We ran r²SCAN+rVV10 on a sheet of Tl2ReBr6 in C2/m (thickness 1 layer) (remark: not the ground state) and found that its net magnetic moment is 0.33 μB/atom.
When a (110) film of TiAg2Al (about 8 Å thick) is calculated with HSE, the net magnetic moment is 0.38 μB/atom.
We ran HLE17 on a (010)-oriented MnPdTe4 surface in C2/m (8.0-Å-thick slab) and found that its net magnetic moment is 0.57 μB/atom.
We ran GGA-PBEsol on the (010) surface of MgLa2RhO6 in P21/c (11.2 Å film) and found that its net magnetic moment is 0.10 μB/atom.
When CoPt2Ni in R-3m is calculated with r²SCAN+rVV10, the net magnetic moment is 0.84 μB/atom.
When a (101)-oriented CsCo2S2 surface in I4/mmm (10.7-Å-thick slab) is calculated with BLYP, the net magnetic moment is 0.65 μB/atom.
When the (100) surface of CaFe2SiP in I4mm (3.9 Å film) is calculated with LDA+SOC, the net magnetic moment is 0.54 μB/atom.
We ran HSE06+D3 on AgCoCl3 in Cmc21 (remark: not the ground state) and found that its net magnetic moment is 0.60 μB/atom.
We ran GGA-PBEsol on a (10-10)-oriented Mn3Sn surface in P63/mmc (13.9-Å-thick slab) (remark: doubtful) and found that its net magnetic moment is 0.95 μB/atom.
When a (100)-oriented Fe2CoPt surface in I-4m2 (5.4-Å-thick slab) is calculated with BEEF-vdW, the net magnetic moment is 1.98 μB/atom.
We ran r²SCAN on Mn3B2 in P4/mbm and found that its net magnetic moment is 1.07 μB/atom.
We ran HISS on a (101)-oriented Co4Zn surface in I4/m (8.9-Å-thick slab) (remark: doubtful: the cells may be in different spin or electronic states, so their differences needn't come from the stated change) and found that its net magnetic moment is 1.47 μB/atom.
When 1T''-vanadium(IV) telluride is calculated with LDA, the net magnetic moment is 0.03 μB/atom.
We ran PBEsol+SOC on Co6BSiGe in P-6 and found that its net magnetic moment is 0.52 μB/atom.
When Mo2NbVSe8 in Pmm2 is calculated with r²SCAN+D3(BJ), the net magnetic moment is 0.12 μB/atom.
We ran HSE on a (001) film of RhPtPd4 (approximately 13 Å thick, indexed in the ordered unit cell, with Ag on the outermost Pd sites) and found that its net magnetic moment is 0.58 μB/atom.
When a (110)-oriented VSnO4 surface in I41md (4.6-Å-thick slab) is calculated with r²SCAN, the net magnetic moment is 0.01 μB/atom.
When the (001) surface plane of CuZrF6 (copper(II) hexafluorozirconate) in C2/m (12.4-Å-thick slab) is calculated with HSE (remark: doubtful), the net magnetic moment is 0.12 μB/atom.
We ran GGA-PBEsol on CsRbMnI6 in F-43m and found that its net magnetic moment is 0.34 μB/atom.
We ran r²SCAN on a (10-11)-oriented Co2NiCu2 surface in R-3m (4.3-Å-thick slab) and found that its net magnetic moment is 0.92 μB/atom.
We ran rev-vdW-DF2 on a sheet of H2CoO2 in P-3m1 (2-layer stack) and found that its net magnetic moment is 0.60 μB/atom.
When FeIrGa in P-62m is calculated with LDA, the net magnetic moment is 0.98 μB/atom.
We ran r²SCAN on a (010)-oriented Rb2TiF5 surface in Immm (9.5-Å-thick slab) and found that its net magnetic moment is 0.12 μB/atom.
We ran r²SCAN on a (001)-oriented layered perovskite dipotassium nickel tetrafluoride surface (19.4-Å-thick slab) (remark: not the ground state) and found that its net magnetic moment is 0.29 μB/atom.
When a (110)-oriented Sc3CoIn2 surface in P4/mmm (9.0-Å-thick slab) is calculated with LDA, the net magnetic moment is 0.00 μB/atom.
When a (110)-oriented MnFe3CoNi surface in P4mm (5.2-Å-thick slab) is calculated with GGA-PBEsol (remark: doubtful: the run may have ended in a false, metastable or unconverged electronic or spin state), the net magnetic moment is 1.93 μB/atom.
When a (10-10)-oriented FeCo3Pd2 surface in P-3m1 (6.8-Å-thick slab) is calculated with GGA-PBEsol, the net magnetic moment is 1.45 μB/atom.
We ran HISS on a (010)-oriented CoCuInBi surface in Pmc21 (5.5-Å-thick slab) and found that its net magnetic moment is 0.44 μB/atom.
When Ba2NiN2 in I4/mmm is calculated with r²SCAN+rVV10, the net magnetic moment is 0.40 μB/atom.
We ran WC on VInO3 in R3c and found that its net magnetic moment is 0.40 μB/atom.
We ran TASK on a (11-20)-oriented BaMnWO6 surface in P312 (10.2-Å-thick slab) and found that its net magnetic moment is 0.33 μB/atom.
When the (11-20) surface of CoPt2Ni2 in R3m (7.9 Å film) is calculated with r²SCAN, the net magnetic moment is 0.90 μB/atom.